Calculated properties

Q: What does DFT-LDA give for NbMo₃C₂N₂ (space group No. 156)?
A: The mean density of states in a window of roughly ±0.2 eV centred on EF is 0.280 states/eV per atom.

Task: estimate the rev-vdW-DF2 result for ZrMoSe₄ (space group No. 187) (on the lattice of ZrMoS4).
Answer: mean density of states in a window of roughly ±0.2 eV centred on EF 0.258 states/eV per atom, direction-averaged Drude plasma frequency 1.705 eV, in-plane Drude plasma frequency 2.059 eV, bare c-axis plasma frequency ωp,c 0.494 eV, orientationally averaged ρλ figure of merit 45.58 10⁻¹⁶ Ω m² and basal-plane ρλ 31.77 10⁻¹⁶ Ω m²

Task: estimate the revPBE result for TiMoC (space group P3m1) (+2.4% biaxial strain in the (10-10) plane) (remark: doubtful: the cells may differ in a second way, such as a distortion that only some of them made, so their differences needn't come from the stated change).
Answer: mean density of states in a window of roughly ±0.2 eV centred on EF 0.493 states/eV per atom and average Fermi velocity 2.745 10⁵ m/s

Q: What does DFT-LDA give for Pb₂SiC (space group No. 25)?
A: The mean density of states in a window of roughly ±0.2 eV centred on EF is 0.344 states/eV per atom and the average Fermi velocity is 8.447 10⁵ m/s.

Task: estimate the GGA-PBE result for RhCo (space group No. 166) (at 4.5 GPa).
Answer: mean density of states in a window of roughly ±0.2 eV centred on EF 1.495 states/eV per atom, average Fermi velocity 3.652 10⁵ m/s, degree of spin polarisation around EF -16.03 % and highest spin moment of any atom 1.754 μB

Q: What does optB88-vdW give for Cu₂CdSnO₄ (space group No. 107)?
A: The mean density of states in a window of roughly ±0.2 eV centred on EF is 0.394 states/eV per atom.

Q: What does GGA-PBEsol give for FeCo₃ (space group No. 65) (+0.75% uniaxial strain along [001])?
A: The mean density of states in a window of roughly ±0.2 eV centred on EF is 1.058 states/eV per atom, the average Fermi velocity is 2.929 10⁵ m/s, the degree of spin polarisation around EF is -57.48 %, the highest spin moment of any atom is 2.446 μB, the strain-induced change in total energy is 0.401 meV per atom and the applied uniaxial stress (σ > 0 for tension) is 1.969 GPa.

Task: estimate the r²SCAN+rVV10 result for SnVS2Se2 (space group P-6m2).
Answer: mean density of states in a window of roughly ±0.2 eV centred on EF 0.581 states/eV per atom

Q: What does r²SCAN give for hcp Mg (space group P63/mmc)?
A: The mean density of states in a window of roughly ±0.2 eV centred on EF is 0.347 states/eV per atom and the average Fermi velocity is 10.16 10⁵ m/s.

Q: What does GGA-PBE give for AlBP2 (space group P-3m1) (at 4 GPa)?
A: The mean density of states in a window of roughly ±0.2 eV centred on EF is 0.286 states/eV per atom.

Q: What does WC give for CoAg (space group No. 187) (-3% uniaxial strain along [11-20], other dimensions held)?
A: The mean density of states in a window of roughly ±0.2 eV centred on EF is 1.113 states/eV per atom, the average Fermi velocity is 3.092 10⁵ m/s, the degree of spin polarisation around EF is -73.54 % and the highest spin moment of any atom is 1.779 μB.

Q: What does GGA-PBE give for TaMoN2 (space group P63/mmc) (+1.5% biaxial strain in the (10-10) plane)?
A: The mean density of states in a window of roughly ±0.2 eV centred on EF is 0.282 states/eV per atom, the strain-induced change in total energy is 10.79 meV per atom and the direction-averaged in-plane stress σip (positive for tension) is 10.91 GPa.

Q: What does DFT-LDA give for Ag₃In₃Bi₂ (space group No. 6) (at 3 GPa)?
A: The mean density of states in a window of roughly ±0.2 eV centred on EF is 0.385 states/eV per atom.

Task: estimate the PBE+D3 result for Ag₂PbSiO₄ (space group No. 47).
Answer: mean density of states in a window of roughly ±0.2 eV centred on EF 0.205 states/eV per atom

Task: estimate the r²SCAN result for SnGe3 (space group P63mc) (+3% uniaxial strain along [0001], other dimensions held).
Answer: mean density of states in a window of roughly ±0.2 eV centred on EF 0.046 states/eV per atom, strain-induced change in total energy 9.050 meV per atom and applied uniaxial stress (σ > 0 for tension) 3.827 GPa

Q: What does rSCAN give for TaNbCo₆ (space group No. 187) (-1.5% uniaxial strain along [11-20])?
A: The mean density of states in a window of roughly ±0.2 eV centred on EF is 0.853 states/eV per atom.

Q: What does RPBE give for CuBSi (space group No. 194)?
A: The mean density of states in a window of roughly ±0.2 eV centred on EF is 0.158 states/eV per atom.

Q: What does GGA-PBEsol give for Sb₂TiAlO₆ (space group No. 25) (at 2.5 GPa)?
A: The mean density of states in a window of roughly ±0.2 eV centred on EF is 0.204 states/eV per atom, the degree of spin polarisation around EF is 50.18 % and the highest spin moment of any atom is 0.505 μB.

Q: What does PBE+D4 give for AlAg (space group No. 12) (+1% biaxial strain in the (100) plane, other dimensions held)?
A: The mean density of states in a window of roughly ±0.2 eV centred on EF is 0.360 states/eV per atom, the average Fermi velocity is 9.532 10⁵ m/s, the strain-induced change in total energy is 2.270 meV per atom and the direction-averaged in-plane stress σip (positive for tension) is 2.038 GPa.

Q: What does optB88-vdW give for CrMoN2 (space group P63/mmc) (+3.6% biaxial strain in the (0001) plane)?
A: The mean density of states in a window of roughly ±0.2 eV centred on EF is 0.733 states/eV per atom, the strain-induced change in total energy is 42.03 meV per atom and the direction-averaged in-plane stress σip (positive for tension) is 20.02 GPa.

Q: What does GGA-PBEsol give for β-brass (CuZn) (space group Pm-3m)?
A: The mean density of states in a window of roughly ±0.2 eV centred on EF is 0.254 states/eV per atom and the average Fermi velocity is 12.74 10⁵ m/s.

Task: estimate the LAK result for Mo₂N (space group No. 194).
Answer: mean density of states in a window of roughly ±0.2 eV centred on EF 0.726 states/eV per atom

Q: What does GGA-PBE give for TaSi₂ (space group No. 70)?
A: The mean density of states in a window of roughly ±0.2 eV centred on EF is 0.285 states/eV per atom.

Q: What does GGA-PBEsol give for L12 TaCo3 (space group Pm-3m) (+3% biaxial strain in the (111) plane, other dimensions held)?
A: The mean density of states in a window of roughly ±0.2 eV centred on EF is 1.121 states/eV per atom, the average Fermi velocity is 2.286 10⁵ m/s and the direction-averaged in-plane stress σip (positive for tension) is 17.01 GPa.